Simulation summary

orthorhombic K<sub>2</sub>HfO<sub>3</sub> (Pnma)
functional: an optimally tuned hybrid (PBE-based, with a spin-orbit correction)
computed excess of the least direct gap over the band gap, by the optimally tuned hybrid: 0.00 eV